Calculated properties

Within r2SCAN+rVV10, a single Mo adatom on Cu(100) with Au in a quarter of its top layer (remark: this method missed its lab check on metal adatoms; the adatom is metastable, as it's lower once it enters or rearranges the surface; the added element's arrangement is assumed) is found to have an adsorption energy from the free atom (negative if bound) of -2.634 eV.